Computed values

compound; symmetry; functional; R at λ = 450 nm [%]; R at λ = 550 nm [%]; R at λ = 633 nm [%]; R at λ = 650 nm [%]
Ni3Cu2Se8; C2/m; r²SCAN; 53; 58; 59; 58